polar Pca2₁ ZrO₂ containing Ba on 3.12% of cation sites together with compensating O-site vacancies on 1.56% of O sites (coherent with the (111) plane of the polar phase at -1% biaxial strain, in its own most stable orientation, one SQS supercell (Zr₃₁BaO₆₃)) was studied in r2SCAN+rVV10, where its CN_eff(Ba) equals 6.9, its mean bond length at Ba sites equals 2.593 angstrom, its CN_eff(Zr) equals 6.6, its mean bond length at Zr sites equals 2.137 angstrom, its CN_eff(O) equals 3.3 and its mean bond length at O sites equals 2.137 angstrom.

Antisite disorder in RuAl [#221] (LRO parameter 0.51, ordered = 1, random = 0) was studied in DFT-PBEsol, where its minimum Al–Al nearest-neighbor distance equals 2.50 angstrom, its minimum Al–Ru nearest-neighbor distance equals 2.40 angstrom and its minimum Ru–Ru nearest-neighbor distance equals 2.40 angstrom.

Within optB88-vdW//rev-vdW-DF2, the reaction Nb(CH3NCH2)(N(CH3)2)4* → Nb(N(CH3)2)4* + CH3NCH2* on Si-terminated NbSi2(10-12) (remark: this method puts whole depositions too far uphill) is found to have a ΔE of reaction with adsorbates at infinite separation of -1.24 eV.

L12 ZrIr3 [Pm-3m] ((110) top surface, current in that plane and perpendicular to [001], single crystal with fully diffuse surfaces) was studied in r2SCAN + a Boltzmann size-effect model (remark: not checked against measurements; its bulk resistivity comes from a calculation that missed its lab check), where its thin-film resistivity at 295 K and 5 nm thickness equals 16.4 μΩ cm, its thin-film resistivity at 295 K and 10 nm thickness equals 13.1 μΩ cm and its thin-film resistivity at 295 K and 20 nm thickness equals 11.2 μΩ cm.

Within DFT-r2SCAN, Re at the Σ19 (116)[1-10] symmetric tilt grain boundary in bcc Mo (substituting on the most open Mo site, one solute atom per 0.61 nm²) (remark: this method missed its lab check) is found to have an impurity segregation energy with respect to the substitutional position in bulk Mo (negative = attractive) of 0.13 eV.

Within ωB97M-V//r2SCAN+rVV10, the reaction GaCl(g) → GaCl* (adsorption of a growth species) on clean InN(11-20) (1.40 nm² cell) (remark: not checked against measurements) is found to have an adsorbate binding energy Eb (negative if bound) of -2.31 eV.

gaseous Fe(OAc)3 was studied in ωB97M-V//PBE0-D3(BJ), where its ground-state spin multiplicity (2S+1) equals 6.

Within HSE06 on r2SCAN geometries, Si₃Ge (space group P-4m2) in which Te replaces 6.25% of the Ge atoms (7.5×10²⁰ cm⁻³) (non-SOC calculation, ordered alloy host at its undoped r2SCAN lattice constants, periodic neutral impurity array) (remark: not checked against measurements) is found to have a shift of the valence band maximum on doping, referenced to the host atomic cores of -0.086 eV, a spectral weight retained by the valence band edge of 98 %, a percentage contribution of tellurium to the valence band maximum (VBM) of 2.6 %, a change in CBM energy due to doping, with the host atom cores as reference of -0.416 eV, a Bloch character retained by the conduction band edge of 79 % and a CBM weight on Te of 8.9 %.

Within DFT-r2SCAN, an O atom (bonded to 1 In, 1 Ga and 1 Zn; 3.90 Å from the defect) at an O vacancy holding one H (charge +1; as H on metal; the missing O was bonded to 2 In and 2 Zn; nearest metals Zn at 1.7 Å, In at 2.3 Å, Zn at 2.4 Å, In at 2.8 Å and Zn at 4.3 Å) in low-density a-InGaZnO₄ (ρ = 5.24 g/cm³) (remark: not checked against measurements; a learned potential made the glass; includes a lasting rearrangement of the glass; without the cell's charged background, about 0.2 eV higher per unit of positive charge; with the core hole its sign may differ) is found to have an initial-state ΔBE(O 1s) vs. the O mean in the defect-free film of -0.39 eV and an O 1s binding energy shift without final-state effects, relative to the same atom in the absence of the defect of -1.02 eV.

a single Ne atom interacting with a perfect free-standing monolayer of 1H-WSe₂ (at the physisorption minimum) was studied in r2SCAN+rVV10, where its calculated Γ–Γ electronic gap with 81 membrane atoms per supercell equals 1.68 eV.

Within rev-vdW-DF2, CH₃F adsorbed on the Ir(111) surface (remark: this method missed its lab check on binding energies) is found to have a harmonic Gibbs free energy of adsorption at 10 Pa and 200 °C of 0.77 eV, a harmonic Gibbs free energy of adsorption at 10 Pa and 300 °C of 0.96 eV and a harmonic Gibbs free energy of adsorption at 10 Pa and 400 °C of 1.15 eV.

Within PBE0-D3(BJ)//ωB97X-D3(BJ), the electron-induced dipolar dissociation of gaseous SFBr into Br⁻ and SF⁺ (remark: not checked against measurements) is found to have a 0 K thermochemical threshold energy of 9.19 eV.

Within HISS, an O vacancy with added 2 H near the interface of amorphous Al2O3 on amorphous SiO2 (2.1 Å into the amorphous Al2O3 from interface 1) (remark: one site in one model; the passivant doesn't stay bonded at the defect; an unsure charge correction; the same calculation in HSE06 missed its lab check) is found to have a +4/+2 trap level above the valence band edge of amorphous Al₂O₃ of 2.78 eV.

The etch reaction ZnF2(s) + HBr(g) → ZnFBr(g) + HF(g) of ZnF₂(s) [P42/mnm] was studied in HSE06-D3(BJ)//r2SCAN+rVV10 (remark: only r2SCAN+rVV10 has a lab check's verdict), where its ΔE_rxn per atom removed (overall reaction) equals 1.66 eV.

The reaction MoCl5 → MoCl4* + Cl* at a full inhibitor layer of dichlorodimethylsilane (bound by SiMe2Cl2 + H* → SiC2H6Cl* + HCl; 3.6 per nm²) on amorphous Al₂O₃ with 7.2×10¹⁴ OH/cm² (1.11 nm² surface unit cell, gas-phase pressure of 10 Pa) was studied in transition-state theory on r2SCAN+rVV10 (remark: not checked against measurements; a surface atom is drawn up, over an unknown barrier; an inhibitor lifts off the surface, over an unknown barrier; from a constrained structure, not a true saddle; includes a rearrangement of the surface; one patch of a glass that a learned potential made; other bonds change too; the slab has a lower form; the top may be a constrained point on the way into the layer; with estimated vibrations), where its lg(A/s⁻¹) for the forward reaction of the adsorbed reactant, T = 400 °C equals 10.3 and its lg(k/s⁻¹) for the reaction starting from the adsorbed state, 400 °C equals -16.2.

Within DD-PBE0 on r2SCAN+rVV10 geometries, the rutile modification of TiO₂ ((110) film clamped to the lattice of MoO2, space group Imma) (remark: not checked against measurements) is found to have a calculated band-gap energy of 3.36 eV.

Diethyl sulfide adsorbed on clean Ru(0001) (1.01 nm² surface unit cell, gas-phase pressure of 10 Pa) was studied in transition-state theory on r2SCAN+rVV10, where its log10 of the equilibrium fractional coverage of the molecular (non-dissociated) precursor state at 250 °C, ignoring its reactions equals 0.0.

the As + Mo system (two neutral atoms in free space) (lowest state found, impact parameter b = 0, vs. Ecm) was studied in scalar-relativistic LDA (remark: not checked against measurements), where its minimum internuclear distance at a collision energy of 1 eV equals 1.728 angstrom, its minimum internuclear distance at a collision energy of 3 eV equals 1.674 angstrom, its minimum internuclear distance at a collision energy of 10 eV equals 1.547 angstrom, its minimum internuclear distance at a collision energy of 30 eV equals 1.361 angstrom, its minimum internuclear distance at a collision energy of 100 eV equals 1.100 angstrom and its minimum internuclear distance at a collision energy of 300 eV equals 0.855 angstrom.

an adsorbed copper cluster of 3 atoms on clean TaC(100) (lowest-lying isomer found, unreacted with the support) was studied in r2SCAN+rVV10 (remark: this method missed its lab check), where its Eb/n relative to isolated adatoms (positive = attractive) equals 0.69 eV, its dissociation energy for loss of one atom as an isolated adatom equals 0.93 eV, its formation energy per atom with respect to bulk metal equals 0.90 eV and its cluster binding energy per atom with respect to atoms in vacuum (> 0 if bound) equals 3.24 eV.

Pb_Zr in HfZrO₄ [#2] (chemically ordered alloy) was studied in DD-RSH-CAM (remark: spin-orbit coupling matters here, and is left out), where its trap level Et − Ev (0/2−) equals 3.87 eV and its trap depth Ec − Et (0/2−) equals 2.65 eV.

Within rev-vdW-DF2, an adlayer of ZrCp on Si-terminated ZrSi2(021) (axes c < a < b) (supercell area of 1.53 nm²) is found to have a work function of the adsorbate-covered surface at 2.6 per nm² of 3.77 eV, a mean Bader charge per adsorbate at 2.6 per nm² of 0.76 e, a work function of the adsorbate-covered surface at 3.3 per nm² of 3.54 eV, a mean Bader charge per adsorbate at 3.3 per nm² of 0.70 e, a work function of the adsorbate-covered surface at 3.9 per nm² of 3.52 eV and a mean Bader charge per adsorbate at 3.9 per nm² of 0.65 e.

Within r2SCAN ΔSCF on r2SCAN+rVV10 geometries, a surface Zr atom (bonded to 6 O; 1.7 Å below the surface's top heavy atom; one of 3 alike) of hydroxylated m-ZrO₂(1̄11) slab with 4.5 bridge-bonded OH per nm² of surface (remark: its lab check passed, but had no case like this; its calibration, in a metal, may not carry over; less sure for a transition metal in a compound) is found to have a Zr 3d5/2 binding energy (referenced to the vacuum level, calibrated to one measured line) of 185.88 eV.

Within rev-vdW-DF2, the band of the rock of SiH3 bonded to Si (2 modes per cell) at the reacting site after the step Si2H6(g) → Si2H5* + H* (at an adatom and the nearest rest atom (bare Si and bare Si)) on clean Si(111)-2×2 with adatoms (1.5 nm² surface cell) (remark: the product may have lower forms) is found to have a harmonic vibrational frequency (intensity-weighted average) of 488 1/cm.

A surface Hf atom (bonded to 5 O, and to F of the adsorbate; 1.0 Å below the adsorbate-free surface's top heavy atom) beside reacted NF3 (split into NO (with O from the slab, with no bond to the surface) and 3 × F (on Hf)) on HfO₂(1̄11) (monoclinic, clean surface) (adsorption density 0.76 nm⁻²) was studied in PBEsol ΔSCF on r2SCAN+rVV10 geometries (remark: its lab check passed, but had no case like this; its calibration, in a metal, may not carry over; other products may be lower; less sure for a transition metal in a compound), where its Hf 4f7/2 core-electron binding energy (CEBE) from the adsorbate-free substrate's vacuum level on a scale anchored to one measured line equals 21.74 eV.